HfTiN2 [R-3m], (11-20) surface, 9.3 Å film by PBEsol -> work function 3.0 eV
(112̄0)-oriented Ta₄SnC₂P surface [P6̄m2], 6.5 Å thick by PBEsol -> work function 4.2 eV